DFT results

| Crystal | Space group | System | Method | Remark | Result |
|---|---|---|---|---|---|
| a parallel bilayer of MoGe2N4 in AbBcBbA BcCaCcB stacking | - | sites lettered from the bottom, anions in capitals | HSE06 on r2SCAN+rVV10 geometries | not checked against measurements | calculated band gap 1.27 eV |
| perovskite CaTiO3 with 2 Sr for Ca and 2 Zr for Ti in 8 formula units | - | one quasi-random cell, stress-free, space group Cc | HSE06 on r2SCAN+rVV10 geometries | not checked against measurements | calculated band gap 4.25 eV |
| (Ca, Zr) co-doped layered hexagonal AlN with 8.33% Ca and 8.33% Zr on the cation sites, layers held flat | - | clamped to the wurtzite phase's (0001) plane at +1% biaxial strain, one quasi-random Al40Ca4Zr4N48 cell | HSE06 on r2SCAN+rVV10 geometries | this method missed its lab check | calculated band gap (counting any defect levels) 2.61 eV |
| tetragonal (P42/nmc) ZrO2:Gd with Gd at a cation-site fraction of 12.5% and compensating V_O at an O-site fraction of 3.12% | - | clamped to the polar phase's (001) plane at +2% biaxial strain, in its own lowest orientation, one quasi-random Zr28Gd4O62 cell | GGA-PBEsol | not checked against measurements; the tetragonal cell is distorted, and is tetragonal only on average; 4f levels left out | calculated band gap (counting any defect levels) 3.87 eV |
| an SnS-type monolayer of SnSiSe2 (Si and Se above, Sn and Se below) | - | relaxed from a polar start | GGA-PBEsol | not checked against measurements; another form is lower than the polar one | calculated band gap 0.52 eV |
| rutile TiO2 with 2 In for Ti and 2 interstitial H in 8 formula units | - | lowest arrangement found, stress-free, space group Pm | DD-PBE0 on r2SCAN+rVV10 geometries | not checked against measurements | calculated band gap 3.81 eV |
| tetragonal (P42/nmc) HfO2:La,H with La at a cation-site fraction of 3.12% and H at an anion-site fraction of 1.56% | - | stress-free, one quasi-random Hf31LaO63H cell | HSE06 on r2SCAN+rVV10 geometries | not checked against measurements | calculated band gap (counting any defect levels) 6.03 eV |
| perovskite KTaO3 | - | (111) film at +2% biaxial strain, space group Cm | DD-PBE0 on r2SCAN+rVV10 geometries | not checked against measurements | calculated band gap 3.75 eV |
| La/F co-substituted polar orthorhombic ZrO2, La at 6.25% of the cation sublattice and F at 3.12% of the anion sublattice | - | stress-free, one quasi-random Zr30La2O62F2 cell, uniform polarization reversal with oxygen crossing the cation planes, through Pbcm | HSE06 on r2SCAN+rVV10 geometries | - | calculated band gap (at the transition state) 5.44 eV |
| orthorhombic antipolar HfO2 (space group No. 61, Pbca) containing aluminum on 12.5% of its cation sites and charge-balancing oxygen vacancies on 3.12% of its O sites | - | clamped to the polar phase's (111) plane at 0% biaxial strain, in its own lowest orientation, one quasi-random Hf28Al4O62 cell | HSE06 on r2SCAN+rVV10 geometries | not checked against measurements | calculated band gap (counting any defect levels) 5.61 eV |
| polar orthorhombic (Pca21) HfO2 with Lu on 6.25% of the cation sites and compensating vacancies on 1.56% of the O sites | - | (111) film at +2% biaxial strain, one quasi-random Hf30Lu2O63 cell, uniform polarization reversal with oxygen crossing the cation planes, through Pbcm | HSE06 on r2SCAN+rVV10 geometries | - | calculated band gap (at the transition state) 4.89 eV |
| tetragonal (P42/nmc) Hf0.5Zr0.5O2 with Ca on 6.25% of the cation sites and compensating vacancies on 3.12% of the O sites | - | clamped to the polar phase's (111) plane at 0% biaxial strain, in its own lowest orientation, one quasi-random Hf15Zr15Ca2O62 cell | HSE06 on r2SCAN+rVV10 geometries | not checked against measurements; the tetragonal cell is distorted, and is tetragonal only on average | calculated band gap (counting any defect levels) 5.60 eV |
| tetragonal (P42/nmc) ZrO2:Sc,H with Sc at a cation-site fraction of 6.25% and H at an anion-site fraction of 3.12% | - | stress-free, one quasi-random Zr30Sc2O62H2 cell | GGA-PBEsol | not checked against measurements | calculated band gap (counting any defect levels) 3.70 eV |
| (Y, W) co-doped rutile TiO2 with 2 Y and 1 W on Ti sites in 16 formula units | - | lowest arrangement found, stress-free, space group P1 | HSE06 on r2SCAN+rVV10 geometries | not checked against measurements; the rutile cell can't hold a distortion that may lower it | calculated band gap 3.43 eV |
| Ba5Sn4O13 | I4/mmm, tetragonal | - | HSE06 on r2SCAN+rVV10 geometries | - | calculated band gap 3.02 eV |
| monoclinic P21/c HfO2 with 6.25% cation-site La doping and 1.56% of O sites vacant for charge compensation | - | clamped to the polar phase's (001) plane at 0% biaxial strain, in its own lowest orientation, one quasi-random Hf30La2O63 cell | HSE06 on r2SCAN+rVV10 geometries | not checked against measurements | calculated band gap (counting any defect levels) 5.18 eV |
| antiparallel bilayer of Bi2SeTe2 in AbCaB CbAcB stacking | - | sites lettered from the bottom, anions in capitals | optB86b-vdW | not checked against measurements | calculated band gap 0.60 eV |
| cation-codoped polar orthorhombic HfO2 containing Ca (3.12% of cation sites) and Mo (3.12% of cation sites) | - | stress-free, one quasi-random Hf30CaMoO64 cell | r2SCAN+rVV10 | not checked against measurements | calculated band gap (counting any defect levels) 2.02 eV |
| 2D Ge2STe (SnS prototype), top Ge+S, bottom Ge+Te | - | relaxed from a polar start | DFT-LDA | not checked against measurements; another form is lower than the polar one | calculated band gap 0.64 eV |
| polar orthorhombic (Pca21) HfO2 with Cr on 12.5% of the cation sites and compensating vacancies on 3.12% of the O sites | - | stress-free, one quasi-random Hf28Cr4O62 cell, uniform polarization reversal with oxygen crossing the cation planes, through Pbcm | HSE06 on r2SCAN+rVV10 geometries | includes an atom's hop to another site | calculated band gap (at the transition state) 3.78 eV |
| two-layer SnSSe on SnSe2 heterostructure in the AbC BaC stacking, with S-Sn-Se sequence from the bottom in the top layer | - | sites lettered from the bottom, anions in capitals, strained to a common lattice | optB86b-vdW | not checked against measurements | calculated band gap 0.49 eV |
| polar orthorhombic (Pca21) ZrO2 with Y on 12.5% of the cation sites and compensating vacancies on 3.12% of the O sites | - | clamped to the polar phase's (001) plane at -2% biaxial strain, in its own lowest orientation, one quasi-random Zr28Y4O62 cell | GGA-PBEsol | not checked against measurements | calculated band gap (counting any defect levels) 3.47 eV |
| Li and P co-doped wurtzite AlN (16.7% and 16.7% of cation sites, respectively) | - | stress-free, one quasi-random Al32Li8P8N48 cell, uniform polarization reversal through the layered hexagonal structure | HSE06 on r2SCAN+rVV10 geometries | - | calculated band gap (at the transition state) 1.70 eV |
| Al/H co-substituted polar orthorhombic HfO2, Al at 3.12% of the cation sublattice and H at 1.56% of the anion sublattice | - | stress-free, one quasi-random Hf31AlO63H cell, uniform polarization reversal with the polar and spacer layers swapping roles | HSE06 on r2SCAN+rVV10 geometries | another path to the same state is lower | calculated band gap (at the transition state) 6.21 eV |
| monoclinic (P21/c) Hf0.5Zr0.5O2 with Ti on 12.5% of the cation sites | - | clamped to the polar phase's (111) plane at -2% biaxial strain, in its own lowest orientation, one quasi-random Hf14Zr14Ti4O64 cell | DFT-LDA | not checked against measurements; the monoclinic phase is strongly distorted | calculated band gap (counting any defect levels) 3.13 eV |
| tetragonal (P42/nmc) Hf0.75Zr0.25O2:Ga with Ga at a cation-site fraction of 12.5% and compensating V_O at an O-site fraction of 3.12% | - | stress-free, one quasi-random Hf21Zr7Ga4O62 cell | HSE | not checked against measurements; the tetragonal cell is distorted, and is tetragonal only on average | calculated band gap (counting any defect levels) 5.55 eV |
| antipolar orthorhombic (Pbca) Hf0.5Zr0.5O2 with N on 3.12% of the anion sites and compensating vacancies on 1.56% of the O sites | - | clamped to the polar phase's (001) plane at 0% biaxial strain, in its own lowest orientation, one quasi-random Hf16Zr16O61N2 cell | HSE06 on r2SCAN+rVV10 geometries | not checked against measurements | calculated band gap (counting any defect levels) 4.63 eV |
| cation-codoped polar orthorhombic ZrO2 containing Sr (3.12% of cation sites) and Ta (6.25% of cation sites) | - | stress-free, one quasi-random Zr29Ta2SrO64 cell, uniform polarization reversal through the tetragonal structure | HSE06 on r2SCAN+rVV10 geometries | - | calculated band gap (at the transition state) 5.42 eV |
| wurtzite GaN with Ca on 16.7% of the cation sites and Si on 16.7% of the cation sites | - | (0001) film at -2% biaxial strain, one quasi-random Ga32Ca8Si8N48 cell, lowest unconstrained path found for polarization reversal in 48 formula units | HSE06 on r2SCAN+rVV10 geometries | - | calculated band gap (at the transition state) 2.67 eV |
| an antiparallel bilayer of MgCl2 on PtSe2 in AbC AcB stacking | - | sites lettered from the bottom, anions in capitals, strained to a common lattice | rev-vdW-DF2 with spin-orbit coupling | not checked against measurements | calculated band gap 1.10 eV |
| rs-MgO (16-f.u. supercell, 1 Mg replaced with Cd) | - | stress-free, space group Im-3m | DFT-LDA | not checked against measurements | calculated band gap 4.13 eV |
| wurtzite Zn0.67Mg0.33O with In on 12.5% of the cation sites and compensating vacancies on 6.25% of the cation sites | - | stress-free, one quasi-random Zn23Mg16In6O48 cell | HSE06 on r2SCAN+rVV10 geometries | this method missed its lab check | calculated band gap (counting any defect levels) 2.80 eV |